First-principles data

KMg₃ZnAsO₃ [Amm2] | GGA-PBE | average distance from Mg to its 2 nearest neighbors 1.940 Å